[harmonic transition-state theory on rev-vdW-DF2] splitting of surface-bound OH into adsorbed hydrogen and oxygen atoms on Al-terminated RuAl(100) (remark: this method missed its lab check on barriers): log10 of the forward rate constant in s⁻¹ (200 °C) = 4.2, log10 of the forward rate constant in s⁻¹ (300 °C) = 5.7, log10 of the forward rate constant in s⁻¹ (400 °C) = 6.7, log10 of the backward rate constant in s⁻¹ (300 °C, per site at unit coverages) = 5.3
[harmonic transition-state theory on r²SCAN+rVV10//rev-vdW-DF2] the reaction SiFN(CH3)2* → SiN(CH3)2* + F* on Si-terminated Mo3Si(110) (remark: the same calculation in rev-vdW-DF2 missed its lab check on barriers): log10 of the forward rate constant in s⁻¹ (200 °C) = 4.7, log10 of the forward rate constant in s⁻¹ (300 °C) = 6.1, log10 of the forward rate constant in s⁻¹ (400 °C) = 7.1, log10 of the backward rate constant in s⁻¹ (300 °C, per site at unit coverages) = 9.5
[harmonic transition-state theory on RPBE//rev-vdW-DF2] *MoO2(C2H5)Cl + *H → *MoO2Cl + *C2H6 on Mo(110) (remark: further bonds break past the saddle): log10 of the forward rate constant in s⁻¹ (200 °C, per site at unit coverages) = 4.7, log10 of the forward rate constant in s⁻¹ (300 °C, per site at unit coverages) = 6.3, log10 of the forward rate constant in s⁻¹ (400 °C, per site at unit coverages) = 7.4, log10 of the backward rate constant in s⁻¹ (300 °C, per site at unit coverages) = 4.5
[harmonic transition-state theory on r²SCAN+rVV10//rev-vdW-DF2] SiCl2I2(a) → SiClI2(a) + Cl(a) step on the C49-TiSi2(021) slab terminated by Si (bulk cell with a < c < b) (remark: the same calculation in rev-vdW-DF2 missed its lab check on barriers; a lower path, on which other bonds change too, may exist): log10 of the forward rate constant in s⁻¹ (200 °C) = 6.3, log10 of the forward rate constant in s⁻¹ (300 °C) = 7.3, log10 of the forward rate constant in s⁻¹ (400 °C) = 8.0, log10 of the reaction probability per collision from the gas (300 °C) = -5.6
[harmonic transition-state theory on RPBE//rev-vdW-DF2] N(CH3)2(ads) → CH3NCH2(ads) + H(ads) on CoSi(100) with mixed Co/Si termination: log10 of the forward rate constant in s⁻¹ (200 °C) = 4.3, log10 of the forward rate constant in s⁻¹ (300 °C) = 5.8, log10 of the forward rate constant in s⁻¹ (400 °C) = 6.9, log10 of the backward rate constant in s⁻¹ (300 °C, per site at unit coverages) = 8.3
[harmonic transition-state theory on RPBE//rev-vdW-DF2] the reaction Ru(PhEt)(chd)* → Ru(cyclo[CH2CHCHCHCHCH])(PhEt)* + H* on Ru(0001), PhEt: ethylbenzene, chd: 1,3-cyclohexadiene (remark: the reactant is unbound in this method, so this means little): log10 of the forward rate constant in s⁻¹ (200 °C) = 8.8, log10 of the forward rate constant in s⁻¹ (300 °C) = 9.6, log10 of the forward rate constant in s⁻¹ (400 °C) = 10.2
[harmonic transition-state theory on rev-vdW-DF2] iodine transfer from adsorbed SiBr2I to the Si-terminated TiSi(210) surface (b < c < a setting) to form adsorbed SiBr2 (remark: this method missed its lab check on barriers; no saddle, as the path falls straight to the products): log10 of the forward rate constant in s⁻¹ (200 °C) = 13.0, log10 of the forward rate constant in s⁻¹ (300 °C) = 13.1, log10 of the forward rate constant in s⁻¹ (400 °C) = 13.1, log10 of the backward rate constant in s⁻¹ (300 °C, per site at unit coverages) = 11.1
[harmonic transition-state theory on optB88-vdW//rev-vdW-DF2] the reaction cyclo[C(CH3)(SiH3)CHCHCHCH]* → (MeCp)* + SiH3* on Sc/Si-terminated ScSi(010) (axes c < a < b) (remark: the same calculation in rev-vdW-DF2 missed its lab check on barriers; the program warned about an electronic state; it probably has a faster way to split): log10 of the forward rate constant in s⁻¹ (200 °C) = 8.8, log10 of the forward rate constant in s⁻¹ (300 °C) = 9.6, log10 of the forward rate constant in s⁻¹ (400 °C) = 10.2, log10 of the backward rate constant in s⁻¹ (300 °C, per site at unit coverages) = -2.0, log10 of the reaction probability per collision from the gas (300 °C) = 0.0
[harmonic transition-state theory on r²SCAN+rVV10//rev-vdW-DF2] cleavage of bromine from surface-bound SiBr3I, with SiBr2I and Br both staying adsorbed, on NbSi2(10-12) terminated by silicon (remark: the same calculation in rev-vdW-DF2 missed its lab check on barriers; only an estimate, as no saddle converged): log10 of the forward rate constant in s⁻¹ (200 °C) = 8.0, log10 of the forward rate constant in s⁻¹ (300 °C) = 8.8, log10 of the forward rate constant in s⁻¹ (400 °C) = 9.4, log10 of the backward rate constant in s⁻¹ (300 °C, per site at unit coverages) = -5.0, log10 of the reaction probability per collision from the gas (300 °C) = -3.0
[harmonic transition-state theory on optB88-vdW//rev-vdW-DF2] reaction Rh(cyclo[CH2CH2CHCHCH2CHCHCH])(Cp)* → Rh(Cp)* + cyclo[CH2CH2CHCHCH2CHCHCH]* on Rh(111) (remark: the same calculation in rev-vdW-DF2 missed its lab check on barriers; a bond is so stretched that an adsorbate may be little more than its pieces; close to its periodic image, so may depend on the cell's size; DFT didn't follow the whole path; the saddle is mainly another motion than the bond's breaking): log10 of the forward rate constant in s⁻¹ (200 °C) = 2.4, log10 of the forward rate constant in s⁻¹ (300 °C) = 4.1, log10 of the forward rate constant in s⁻¹ (400 °C) = 5.3
[harmonic transition-state theory on RPBE//rev-vdW-DF2] reaction BC* → B* + C* on Al/Rh-terminated RhAl(110): log10 of the forward rate constant in s⁻¹ (200 °C) = -3.7, log10 of the forward rate constant in s⁻¹ (300 °C) = -0.7, log10 of the forward rate constant in s⁻¹ (400 °C) = 1.4, log10 of the backward rate constant in s⁻¹ (300 °C, per site at unit coverages) = 6.4
[harmonic transition-state theory on RPBE//rev-vdW-DF2] surface step CHNH2(ads) → CNH2(ads) + H(ads) on CsCl-structured RuSi(110) with mixed Ru/Si termination: log10 of the forward rate constant in s⁻¹ (200 °C) = 4.3, log10 of the forward rate constant in s⁻¹ (300 °C) = 5.6, log10 of the forward rate constant in s⁻¹ (400 °C) = 6.5, log10 of the backward rate constant in s⁻¹ (300 °C, per site at unit coverages) = 9.1
[harmonic transition-state theory on r²SCAN+rVV10//rev-vdW-DF2] splitting of CH3C(CH2)N* into co-products CH3CN* and CH2* on the (111) face of copper (remark: the same calculation in rev-vdW-DF2 missed its lab check on barriers): log10 of the forward rate constant in s⁻¹ (200 °C) = 0.0, log10 of the forward rate constant in s⁻¹ (300 °C) = 2.4, log10 of the forward rate constant in s⁻¹ (400 °C) = 4.2, log10 of the backward rate constant in s⁻¹ (300 °C, per site at unit coverages) = 8.9
[harmonic transition-state theory on optB88-vdW//rev-vdW-DF2] the reaction SiFI* → SiF* + I* on Si-terminated CoSi2(111) (remark: the same calculation in rev-vdW-DF2 missed its lab check on barriers): log10 of the forward rate constant in s⁻¹ (200 °C) = 8.6, log10 of the forward rate constant in s⁻¹ (300 °C) = 9.4, log10 of the forward rate constant in s⁻¹ (400 °C) = 9.9, log10 of the backward rate constant in s⁻¹ (300 °C, per site at unit coverages) = 7.8
[harmonic transition-state theory on optB88-vdW//rev-vdW-DF2] reaction Ti(N(CH3)2)Cp(NH)* → Ti(HN(CH3)2)CpN* on N/Ti-terminated TiN(100) (remark: the same calculation in rev-vdW-DF2 missed its lab check on barriers; further bonds break past the saddle): log10 of the forward rate constant in s⁻¹ (200 °C) = -11.3, log10 of the forward rate constant in s⁻¹ (300 °C) = -7.0, log10 of the forward rate constant in s⁻¹ (400 °C) = -4.0, log10 of the backward rate constant in s⁻¹ (300 °C) = 6.6
[harmonic transition-state theory on RPBE//rev-vdW-DF2] the reaction CH2NH* → CH2N* + H* on Si-terminated hexagonal MoSi2(10-11): log10 of the forward rate constant in s⁻¹ (200 °C) = 1.3, log10 of the forward rate constant in s⁻¹ (300 °C) = 3.5, log10 of the forward rate constant in s⁻¹ (400 °C) = 5.1, log10 of the backward rate constant in s⁻¹ (300 °C, per site at unit coverages) = 5.7, log10 of the reaction probability per collision from the gas (300 °C) = -3.7
[harmonic transition-state theory on rev-vdW-DF2] cleavage of chlorine from surface-bound Ti(CH3)Cl, with Ti(CH3) and Cl both staying adsorbed, on Al3Ti(110) terminated by aluminum (remark: this method missed its lab check on barriers; the program warned about an electronic state): log10 of the forward rate constant in s⁻¹ (200 °C) = 1.0, log10 of the forward rate constant in s⁻¹ (300 °C) = 3.1, log10 of the forward rate constant in s⁻¹ (400 °C) = 4.5, log10 of the backward rate constant in s⁻¹ (300 °C, per site at unit coverages) = 10.6
[harmonic transition-state theory on rev-vdW-DF2] the reaction Ir(EtCp)(cod)* → Ir(cyclo[CH2CH2CHCHCH2CHCHCH])(EtCp)* + H* on Al/Ir-terminated IrAl(110), cod: 1,5-cyclooctadiene (remark: this method missed its lab check on barriers): log10 of the forward rate constant in s⁻¹ (200 °C) = 8.6, log10 of the forward rate constant in s⁻¹ (300 °C) = 9.3, log10 of the forward rate constant in s⁻¹ (400 °C) = 9.9, log10 of the backward rate constant in s⁻¹ (300 °C, per site at unit coverages) = -3.9, log10 of the reaction probability per collision from the gas (300 °C) = -0.5
[harmonic transition-state theory on optB88-vdW//rev-vdW-DF2] SiF2I* ⟶ SiF2* + I* at the Si-terminated (011) facet of RhSi (MnP structure type, lattice constants b < a < c) (remark: the same calculation in rev-vdW-DF2 missed its lab check on barriers; the saddle has no imaginary mode on a rigid slab): log10 of the forward rate constant in s⁻¹ (200 °C) = 12.1, log10 of the forward rate constant in s⁻¹ (300 °C) = 12.1, log10 of the forward rate constant in s⁻¹ (400 °C) = 12.2, log10 of the backward rate constant in s⁻¹ (300 °C, per site at unit coverages) = 8.5
[harmonic transition-state theory on optB88-vdW//rev-vdW-DF2] the reaction CH3NH* → CH3N* + H* on Si-terminated ZrSi2(021) (axes c < a < b) (remark: the same calculation in rev-vdW-DF2 missed its lab check on barriers): log10 of the forward rate constant in s⁻¹ (200 °C) = 1.4, log10 of the forward rate constant in s⁻¹ (300 °C) = 3.5, log10 of the forward rate constant in s⁻¹ (400 °C) = 4.9, log10 of the backward rate constant in s⁻¹ (300 °C, per site at unit coverages) = 0.9
[harmonic transition-state theory on r²SCAN+rVV10//rev-vdW-DF2] the reaction Al(CH3CH(CH2)CH3)* → Al* + CH3CH(CH2)CH3* on Al/Sc-terminated Al3Sc(111) (remark: the same calculation in rev-vdW-DF2 missed its lab check on barriers): log10 of the forward rate constant in s⁻¹ (200 °C) = -1.0, log10 of the forward rate constant in s⁻¹ (300 °C) = 1.4, log10 of the forward rate constant in s⁻¹ (400 °C) = 3.2, log10 of the backward rate constant in s⁻¹ (300 °C, per site at unit coverages) = 4.4
[harmonic transition-state theory on rev-vdW-DF2] reaction AlH3(N(CH3)3)* → AlH3* + N(CH3)3* on Al-terminated θ-CuAl2(001) precovered with 1.1 dmap per nm², 1.83 nm² cell, dmap: 1-dimethylamino-2-propoxide (remark: this method missed its lab check on clean surfaces' barriers; the surface itself rearranges; no saddle was found on the path; may be too fast, as any rise to the separated fragments isn't counted): log10 of the forward rate constant in s⁻¹ (200 °C) = 8.7, log10 of the forward rate constant in s⁻¹ (300 °C) = 9.8, log10 of the forward rate constant in s⁻¹ (400 °C) = 10.6, log10 of the reaction probability per collision from the gas (300 °C, if the layer doesn't block it) = 0.0
[harmonic transition-state theory on r²SCAN+rVV10//rev-vdW-DF2] the reaction AlH(acac)* → Al(acac)* + H* on Ir(111), acac: acetylacetonate (remark: the same calculation in rev-vdW-DF2 missed its lab check on barriers; a stray imaginary mode, so a lower structure may lie near; no saddle was found on the path): log10 of the forward rate constant in s⁻¹ (200 °C) = 12.0, log10 of the forward rate constant in s⁻¹ (300 °C) = 12.3, log10 of the forward rate constant in s⁻¹ (400 °C) = 12.6, log10 of the backward rate constant in s⁻¹ (300 °C, per site at unit coverages) = 13.1
[harmonic transition-state theory on r²SCAN+rVV10//rev-vdW-DF2] the reaction WBr5* → WBr4* + Br* on Si-terminated tetragonal WSi2(112) (remark: the same calculation in rev-vdW-DF2 missed its lab check on barriers; the barrier may be too low, as DFT didn't follow the whole path): log10 of the forward rate constant in s⁻¹ (200 °C) = 11.8, log10 of the forward rate constant in s⁻¹ (300 °C) = 11.9, log10 of the forward rate constant in s⁻¹ (400 °C) = 12.1, log10 of the reaction probability per collision from the gas (300 °C) = 0.0
[harmonic transition-state theory on r²SCAN+rVV10//rev-vdW-DF2] the reaction Ta(NH)F5* + H* → Ta(NH)F4* + HF* on N-terminated ε-TaN(10-11) (remark: the same calculation in rev-vdW-DF2 missed its lab check on barriers; freeing the products takes more than this barrier; the barrier may be far too high, as the path may not begin at the reactant's lowest pose; only an estimate, as no saddle converged; a reactant or product has no intact minimum): log10 of the forward rate constant in s⁻¹ (200 °C, per site at unit coverages) = -3.3, log10 of the forward rate constant in s⁻¹ (300 °C, per site at unit coverages) = -0.5, log10 of the forward rate constant in s⁻¹ (400 °C, per site at unit coverages) = 1.5
[harmonic transition-state theory on rev-vdW-DF2] the reaction CH3C(O)CHCCH2* → CH3C(CH)O* + CH2C* on Si-terminated NiSi2(111) (remark: this method missed its lab check on barriers): log10 of the forward rate constant in s⁻¹ (200 °C) = -1.6, log10 of the forward rate constant in s⁻¹ (300 °C) = 1.0, log10 of the forward rate constant in s⁻¹ (400 °C) = 2.8, log10 of the backward rate constant in s⁻¹ (300 °C, per site at unit coverages) = 6.1, log10 of the reaction probability per collision from the gas (300 °C) = 0.0
[harmonic transition-state theory on r²SCAN+rVV10//rev-vdW-DF2] CH2N* dissociation to CH2* + N* at the (110) surface of tungsten (remark: the same calculation in rev-vdW-DF2 missed its lab check on barriers): log10 of the forward rate constant in s⁻¹ (200 °C) = 5.0, log10 of the forward rate constant in s⁻¹ (300 °C) = 6.4, log10 of the forward rate constant in s⁻¹ (400 °C) = 7.5, log10 of the backward rate constant in s⁻¹ (300 °C, per site at unit coverages) = -3.4
[harmonic transition-state theory on r²SCAN+rVV10//rev-vdW-DF2] SiF2N(CH3)2* -> SiFN(CH3)2* + F* on δ-Ni2Si(100) with Ni termination, in the b < a < c setting (remark: the same calculation in rev-vdW-DF2 missed its lab check on barriers): log10 of the forward rate constant in s⁻¹ (200 °C) = 0.7, log10 of the forward rate constant in s⁻¹ (300 °C) = 2.8, log10 of the forward rate constant in s⁻¹ (400 °C) = 4.2, log10 of the backward rate constant in s⁻¹ (300 °C, per site at unit coverages) = 8.6
[harmonic transition-state theory on rev-vdW-DF2] CH3CH2CH2CH2(ads) → CH3CH2CH2CH(ads) + H(ads) on NiSi(111) with mixed Ni/Si termination (remark: this method missed its lab check on barriers; the barrier may be too low, as DFT didn't follow the whole path): log10 of the forward rate constant in s⁻¹ (200 °C) = -0.5, log10 of the forward rate constant in s⁻¹ (300 °C) = 1.9, log10 of the forward rate constant in s⁻¹ (400 °C) = 3.5, log10 of the backward rate constant in s⁻¹ (300 °C, per site at unit coverages) = 2.5
[harmonic transition-state theory on r²SCAN+rVV10//rev-vdW-DF2] AlH3Cl(ads) → AlH2Cl(ads) + H(ads) on NiAl(110) with mixed Al/Ni termination (remark: the same calculation in rev-vdW-DF2 missed its lab check on barriers): log10 of the forward rate constant in s⁻¹ (200 °C) = 12.8, log10 of the forward rate constant in s⁻¹ (300 °C) = 12.9, log10 of the forward rate constant in s⁻¹ (400 °C) = 12.9, log10 of the backward rate constant in s⁻¹ (300 °C, per site at unit coverages) = 11.5
[harmonic transition-state theory on RPBE//rev-vdW-DF2] the reaction Ni(tmeda)* + O* → Ni(CH3N(CH3)CH2CHN(CH3)CH3)* + OH* on Ni(111), tmeda: tetramethylethylenediamine (remark: a lower minimum lies just before the saddle): log10 of the forward rate constant in s⁻¹ (200 °C, per site at unit coverages) = -5.0, log10 of the forward rate constant in s⁻¹ (300 °C, per site at unit coverages) = -1.8, log10 of the forward rate constant in s⁻¹ (400 °C, per site at unit coverages) = 0.4
[harmonic transition-state theory on RPBE//rev-vdW-DF2] reaction Pt(Cp)* → Pt(cyclo[CCHCHCHCH])* + H* on Si-terminated PtSi(011) (axes b < a < c) (remark: the barrier may be too low, as DFT didn't follow the whole path): log10 of the forward rate constant in s⁻¹ (200 °C) = 6.0, log10 of the forward rate constant in s⁻¹ (300 °C) = 7.4, log10 of the forward rate constant in s⁻¹ (400 °C) = 8.3, log10 of the backward rate constant in s⁻¹ (300 °C, per site at unit coverages) = 4.7